| formula | symmetry | method | result |
|---|---|---|---|
| SrCa₂Te₃ | P-3m1 | r2SCAN+rVV10 | E_above_hull 6 meV atom⁻¹; E_coh 4.27 eV/atom; D_calc 4.53 g/cm^3; ΔHf (incl. SOC) -1.949 eV/atom |
| K₂SnAs₂Se₆ | P-3 | r2SCAN+rVV10 | calculated energy band gap 0.96 eV |